Simulation summary

formula & symmetry & system & functional & remark & result \\
\hline
low quartz (silicon dioxide) & - & vacancy-Al pair (v(O)–Al(Si)), N↑ − N↓ equivalent to 0 μB at q = +1 and 1 μB at q = 0, higher-lying local minimum at q = +1 & DFT (r2SCAN) & it has rearranged away from the named sites; one charge is never the lowest (negative U); such values missed their lab check & relaxation energy (charge +1, from the geometry of charge 0) 2.79 eV; relaxation energy (charge 0, from the geometry of charge +1) 2.74 eV \\
bixbyite indium sesquioxide & Ia3̄ & vacancy-F pair (v(In)–F(O)), at the In site with 6 O neighbors (average distance 2.19 Å), spin moment 1 μB in the +1 charge state and 0 μB in the 0 charge state & HISS & one charge is never the lowest (negative U); such values missed their lab check & relaxation energy (charge +1, from the geometry of charge 0) 1.60 eV; Huang Rhys factor (charge +1, from the geometry of charge 0) 45; effective phonon energy (charge +1, along the +1/0 configuration coordinate) 33 meV; relaxation energy (charge 0, from the geometry of charge +1) 1.61 eV; Huang Rhys factor (charge 0, from the geometry of charge +1) 47; effective phonon energy (charge 0, along the +1/0 configuration coordinate) 32 meV \\
tetragonal germanium oxide & - & Ag substitutional on Ge, total spin moment of 2 μB in the -1 charge state and 1 μB in the -2 charge state & HISS & such values missed their lab check & relaxation energy (charge -1, from the geometry of charge -2) 1.03 eV; Huang Rhys factor (charge -1, from the geometry of charge -2) 15; effective phonon energy (charge -1, along the -1/-2 configuration coordinate) 63 meV; relaxation energy (charge -2, from the geometry of charge -1) 1.02 eV; Huang Rhys factor (charge -2, from the geometry of charge -1) 15; effective phonon energy (charge -2, along the -1/-2 configuration coordinate) 60 meV \\
sinoite (disilicon dinitride oxide) & - & Cr substitutional on Si, total spin moment of 1 μB in the +1 charge state and 2 μB in the 0 charge state & hybrid DFT (HSE06) & such values missed their lab check & relaxation energy (charge +1, from the geometry of charge 0) 0.80 eV; Huang Rhys factor (charge +1, from the geometry of charge 0) 11; effective phonon energy (charge +1, along the +1/0 configuration coordinate) 58 meV; relaxation energy (charge 0, from the geometry of charge +1) 0.85 eV; Huang Rhys factor (charge 0, from the geometry of charge +1) 12; effective phonon energy (charge 0, along the +1/0 configuration coordinate) 60 meV \\
4H-SiC & P63mc & Mg on Si's site next to interstitial F, on the hexagonal site of Si, net spin 1 μB at charge -2 and 0 μB at charge -3 & hybrid DFT (HSE06) & one charge is never the lowest (negative U); the pair isn't bound at some charges; such values missed their lab check & relaxation energy (charge -2, from the geometry of charge -3) 0.58 eV; Huang Rhys factor (charge -2, from the geometry of charge -3) 11; effective phonon energy (charge -2, along the -2/-3 configuration coordinate) 47 meV; relaxation energy (charge -3, from the geometry of charge -2) 0.73 eV; Huang Rhys factor (charge -3, from the geometry of charge -2) 12; effective phonon energy (charge -3, along the -2/-3 configuration coordinate) 58 meV \\
HfO₂ (hafnium dioxide) & Pca2₁ & W substitutional on Hf, total spin moment of 3 μB in the -1 charge state and 2 μB in the -2 charge state & DFT (r2SCAN) & one charge is never the lowest (negative U); from an extrapolated curve; such values missed their lab check & relaxation energy (charge -2, from the geometry of charge -1) 1.13 eV; Huang Rhys factor (charge -2, from the geometry of charge -1) 43 \\
InGaZnO₄ (IGZO) & P2/m & W-Sn pair (W(In)–Sn(In)), ordered cation sublattice, on the In site of 6 O neighbours (2.19 Å mean bond length) and the In site of 6 O neighbours (2.19 Å mean bond length), net spin 1 μB at +3, 2 μB at +2, in a metastable state at +2 & HISS & the pair isn't bound at some charges; such values missed their lab check & relaxation energy (charge +3, from the geometry of charge +2) 1.15 eV; Huang Rhys factor (charge +3, from the geometry of charge +2) 24; effective phonon energy (charge +3, along the +3/+2 configuration coordinate) 43 meV; relaxation energy (charge +2, from the geometry of charge +3) 1.15 eV; Huang Rhys factor (charge +2, from the geometry of charge +3) 25; effective phonon energy (charge +2, along the +3/+2 configuration coordinate) 42 meV \\
Si (silicon) & - & Si-Bi pair (Siᵢ–Bi(Si)), N↑ − N↓ equivalent to 1 μB at q = +2 and 0 μB at q = +1, higher-lying local minimum at q = +2 & HISS & one charge is never the lowest (negative U); the pair isn't bound at some charges; such values missed their lab check & relaxation energy (charge +2, from the geometry of charge +1) 0.30 eV; relaxation energy (charge +1, from the geometry of charge +2) 0.42 eV \\
β-silicon nitride & - & O-Al pair (O(N)–Al(Si)), at the N site with 3 Si neighbors (average distance 1.73 Å), spin moment 0 μB in the 0 charge state and 1 μB in the -1 charge state & DD-r2SCAN & one charge is never the lowest (negative U); such values missed their lab check & relaxation energy (charge 0, from the geometry of charge -1) 3.49 eV \\
diamond (carbon) & - & Pt on a lattice site, total spin moment of 1 μB in the +1 charge state and 0 μB in the 0 charge state & hybrid DFT (HSE06) & the spin is unsure; such values missed their lab check & relaxation energy (charge +1, from the geometry of charge 0) 0.34 eV; Huang Rhys factor (charge +1, from the geometry of charge 0) 16; effective phonon energy (charge +1, along the +1/0 configuration coordinate) 21 meV; relaxation energy (charge 0, from the geometry of charge +1) 0.32 eV; Huang Rhys factor (charge 0, from the geometry of charge +1) 11; effective phonon energy (charge 0, along the +1/0 configuration coordinate) 29 meV \\
monoclinic ZrO2 & P21/c & Se on O's site, on the O site with 3 Zr neighbours at a mean 2.09 Å, net spin 0 μB at charge +2 and 1 μB at charge +1, in a metastable form at charge +2 & DD-r2SCAN & it has rearranged away from the named sites; one charge is never the lowest (negative U); such values missed their lab check & relaxation energy (charge +2, from the geometry of charge +1) 2.04 eV; Huang Rhys factor (charge +2, from the geometry of charge +1) 51; effective phonon energy (charge +2, along the +2/+1 configuration coordinate) 37 meV; relaxation energy (charge +1, from the geometry of charge +2) 2.02 eV; Huang Rhys factor (charge +1, from the geometry of charge +2) 79; effective phonon energy (charge +1, along the +2/+1 configuration coordinate) 23 meV \\
beta-Ga2O3 & C2/m & Li on Ga's site next to interstitial H, on the Ga site with 4 O neighbours at a mean 1.84 Å, net spin 1 μB at charge 0 and 0 μB at charge -1 & DD-r2SCAN & such values missed their lab check & relaxation energy (charge 0, from the geometry of charge -1) 1.30 eV; Huang Rhys factor (charge 0, from the geometry of charge -1) 30; effective phonon energy (charge 0, along the 0/-1 configuration coordinate) 38 meV; relaxation energy (charge -1, from the geometry of charge 0) 1.46 eV; Huang Rhys factor (charge -1, from the geometry of charge 0) 30; effective phonon energy (charge -1, along the 0/-1 configuration coordinate) 44 meV \\
AlN (aluminum nitride) & - & vacancy-S pair (v(Al)–S(N)), total spin moment of 1 μB in the -1 charge state and 0 μB in the -2 charge state & hybrid DFT (HSE06) & such values missed their lab check & relaxation energy (charge -1, from the geometry of charge -2) 0.74 eV; Huang Rhys factor (charge -1, from the geometry of charge -2) 11; effective phonon energy (charge -1, along the -1/-2 configuration coordinate) 55 meV; relaxation energy (charge -2, from the geometry of charge -1) 0.81 eV; Huang Rhys factor (charge -2, from the geometry of charge -1) 12; effective phonon energy (charge -2, along the -1/-2 configuration coordinate) 60 meV \\
sapphire (aluminium oxide) & - & Pb substitutional on Al, total spin moment of 0 μB in the +1 charge state and 1 μB in the 0 charge state & DD-r2SCAN & such values missed their lab check & relaxation energy (charge +1, from the geometry of charge 0) 1.58 eV; Huang Rhys factor (charge +1, from the geometry of charge 0) 37; effective phonon energy (charge +1, along the +1/0 configuration coordinate) 35 meV; relaxation energy (charge 0, from the geometry of charge +1) 1.71 eV; Huang Rhys factor (charge 0, from the geometry of charge +1) 41; effective phonon energy (charge 0, along the +1/0 configuration coordinate) 35 meV \\
zinc-blende ZnS & F4̄3m & Sc substitutional on Zn, total spin moment of 0 μB in the +1 charge state and 1 μB in the 0 charge state & DFT (r2SCAN) & such values missed their lab check & relaxation energy (charge +1, from the geometry of charge 0) 0.29 eV; Huang Rhys factor (charge +1, from the geometry of charge 0) 9.7; effective phonon energy (charge +1, along the +1/0 configuration coordinate) 27 meV; relaxation energy (charge 0, from the geometry of charge +1) 0.23 eV; Huang Rhys factor (charge 0, from the geometry of charge +1) 7.9; effective phonon energy (charge 0, along the +1/0 configuration coordinate) 26 meV \\
h-BN & P63/mmc & O on N's site, net spin 0 μB at charge +1 and 1 μB at charge 0 & hybrid DFT (HSE06) & from an extrapolated curve; such values missed their lab check & relaxation energy (charge 0, from the geometry of charge +1) 1.04 eV; Huang Rhys factor (charge 0, from the geometry of charge +1) 19 \\
wurtzite GaN & P63mc & Cd on Ga's site next to Cd on Ga's site, net spin 3 μB at charge +1 and 2 μB at charge 0 & DFT (r2SCAN) & the spin is unsure; one charge would lose its carrier to a band; such values missed their lab check & relaxation energy (charge +1, from the geometry of charge 0) 0.17 eV; Huang Rhys factor (charge +1, from the geometry of charge 0) 2.5; effective phonon energy (charge +1, along the +1/0 configuration coordinate) 25 meV; relaxation energy (charge 0, from the geometry of charge +1) 0.17 eV; Huang Rhys factor (charge 0, from the geometry of charge +1) 2.7; effective phonon energy (charge 0, along the +1/0 configuration coordinate) 28 meV \\
Cu2O & Pn-3m & interstitial H, net spin 1 μB at charge 0 and 0 μB at charge -1, in a metastable form at charge 0 & HISS & such values missed their lab check & relaxation energy (charge 0, from the geometry of charge -1) 0.50 eV; relaxation energy (charge -1, from the geometry of charge 0) 0.36 eV \\
cubic Y2O3 & Ia-3 & Sb on Y's site, on the Y site with 6 O neighbours at a mean 2.28 Å, net spin 0 μB at charge 0 and 1 μB at charge -1, in a metastable form at charge -1 & hybrid DFT (HSE06) & one charge is never the lowest (negative U); such values missed their lab check & relaxation energy (charge 0, from the geometry of charge -1) 1.82 eV; Huang Rhys factor (charge 0, from the geometry of charge -1) 77; effective phonon energy (charge 0, along the 0/-1 configuration coordinate) 21 meV; effective phonon energy (charge -1, along the 0/-1 configuration coordinate) 21 meV \\
zircon-type hafnium orthosilicate & - & Fe substitutional on Hf, N↑ − N↓ equivalent to 7 μB at q = +1 and 6 μB at q = 0, higher-lying local minimum at q = +1 & hybrid DFT (HSE06) & the spin is unsure; from an extrapolated curve; such values missed their lab check & relaxation energy (charge +1, from the geometry of charge 0) 0.93 eV; Huang Rhys factor (charge +1, from the geometry of charge 0) 26 \\
wurtzite ZnO & P63mc & Ga on Zn's site next to a vacancy of O, net spin 0 μB at charge +3 and 1 μB at charge +2, in a metastable form at charge +3 & hybrid DFT (HSE06) & one charge is never the lowest (negative U); the pair isn't bound at some charges; from an extrapolated curve; such values missed their lab check & relaxation energy (charge +2, from the geometry of charge +3) 1.14 eV; Huang Rhys factor (charge +2, from the geometry of charge +3) 51 \\
anatase titania & - & Bi substitutional on Ti, total spin moment of 0 μB in the +1 charge state and 1 μB in the 0 charge state & DFT (r2SCAN) & one charge is never the lowest (negative U); such values missed their lab check & relaxation energy (charge +1, from the geometry of charge 0) 0.88 eV; Huang Rhys factor (charge +1, from the geometry of charge 0) 14; effective phonon energy (charge +1, along the +1/0 configuration coordinate) 56 meV; relaxation energy (charge 0, from the geometry of charge +1) 0.79 eV; Huang Rhys factor (charge 0, from the geometry of charge +1) 13; effective phonon energy (charge 0, along the +1/0 configuration coordinate) 51 meV \\
GaAs (gallium(III) arsenide) & - & native As interstitial, N↑ − N↓ equivalent to 0 μB at q = +1 and 1 μB at q = 0, higher-lying local minimum at q = 0 & DFT (r2SCAN) & such values missed their lab check & relaxation energy (charge +1, from the geometry of charge 0) 0.70 eV \\
tetragonal strontium titanium oxide & I4/mcm & Zn substitutional on Ti, total spin moment of 1 μB in the -1 charge state and 0 μB in the -2 charge state & DD-r2SCAN & one charge is never the lowest (negative U); depends on the cell's size; may include a distortion of the host itself; from an extrapolated curve; such values missed their lab check & relaxation energy (charge -1, from the geometry of charge -2) 1.15 eV; Huang Rhys factor (charge -1, from the geometry of charge -2) 37 \\